Computed values

Ga13As5O32 (P-1)
functional: r²SCAN+rVV10
volume: 10 Å^3/atom